1. Ta5Nb3Pt4 (I4mm): RPA@r2SCAN energy of mixing ΔE_mix (reference states: Nb2Pt and Ta2Pt, both in space group P4/nmm) -9.288 meV atom⁻¹